DFT results

[LAK on r2SCAN geometries] a-InGaZnO₄, Zn atom (bonded to 4 O at 1.91 to 2.03 Å), defect-free, quenched sample 4 (remark: such values missed their lab check; a learned potential made the glass): ⁶⁷Zn quadrupole coupling C_Q (eQV_zz/h) = 17.1 MHz